Calculated properties

When ordered Mg₀.₅Hg₀.₂₅Zn₀.₂₅S in P4̄m2 is calculated with PBEsol, the static dielectric constant is 10.2. We ran TM on MgLaCu₂Ge₂ in P3̄m1 (lattice fixed to that of MgLaPd₂Ge₂) and found that its density of states within about 0.2 eV of the Fermi level is 0.401 states/eV per atom. We ran r2SCAN+SOC on Cs₂MgPbS₄ in I4̄2m and found that its volume is 30.8 Å³ per atom. We ran MACE-MPA-0 (machine-learned potential) on WPt₂ in I4/mmm (remark: without LO-TO splitting) and found that its highest zone-center phonon frequency is 154 cm⁻¹. When CaZn₃O₄ in R3m is calculated with PET-MAD-S 1.6 (machine-learned potential), the volume is 13.1 Å³ per atom. We ran EAM (force field) on CuNi2Co in P4/mmm (remark: doubtful: the cell and its end members may not have kept one structure) and found that its energy of mixing from Ni3Co and Cu3Co in the Pm-3m structure is 12.14 meV/atom. We ran AM05 on AgGaC₄P₂N₂ in Cmm2 and found that its mean electronic relative permittivity is 2.832 and its long-wavelength refractive index (mean over directions) is 1.683. We ran EAM (force field) on Zr₄FeNi in P4/mmm and found that its bulk modulus is 120 GPa. We ran r2SCAN on LiRbK₂OI₂ in I4mm (remark: doubtful) and found that its hole mass (harmonic mean over directions) is 1.818 m_e. We ran PBEsol+SOC on Ta₃In in P4/mmm and found that its density of states within about 0.2 eV of the Fermi level is 0.606 states/eV per atom and its mean Fermi velocity is 3.312 10⁵ m/s. When cubic indium nitride (+2.4% [111] uniaxial strain) is calculated with PBEsol0, the calculated smallest direct gap is 0.924 eV. When unstrained InN (zincblende, F-43m) is measured, the band gap is 0.61 eV (direct). When ZnC₄H₄S₄ in C2 is calculated with r2SCAN, the formation energy is -0.11 eV per atom. We ran HISS+SOC on AgIn in Cmcm and found that its density of states within about 0.2 eV of the Fermi level is 0.226 states/eV per atom. We ran r2SCAN on Ga₃AlNAs₃ in Cm and found that its lowest optical phonon at the zone centre (negative if imaginary) is 51.55 cm⁻¹. When Co₆ZnGaSn₄ in P6/mmm (lattice fixed to that of Co₆ZnGaGe₄) is calculated with r2SCAN, the density of states within about 0.4 eV of the Fermi level is 0.572 states/eV per atom, the spin polarisation near the Fermi level is -50.42 % and the largest spin moment on one atom is 0.722 μB. When manganese thiogallate (MnGa₂S₄) in I4̄ (+1.5% (001) biaxial strain) is calculated with PBEsol, the largest spin moment on one atom is 4.121 μB, the energy relative to the unstrained cell is 1.427 meV/atom and the mean in-plane stress, positive in tension is 0.714 GPa.